DFT results

SrSnS3 (space group R3m), at 1.5 GPa by rev-vdW-DF2 -> change in volume -2.632 %
La₂S₂Te (space group I4/mmm, no. 139), external pressure of 2 GPa by PBEsol -> change in volume -4.425 %